ZrSi2 (Cmcm), Pt incorporated on the Si sublattice (PtSi), lowest-energy inequivalent site by PBEsol on r²SCAN geometries (remark: not checked against measurements) → Pt impurity formation energy, referenced to bulk Pt and bulk Si -0.82 eV
WCl5(ads) on clean Ti(0001), coverage 0.84 per nm², reacted: split into WCl4 (on Ti) and Cl (on Ti), 1 W-Cl bond opened by rev-vdW-DF2 (remark: the same calculation in r2SCAN+rVV10 missed its lab check; the program warned about an electronic state; other products may be lower) → adsorption energy of the reacted state relative to the gas-phase molecule (negative if exothermic) -9.76 eV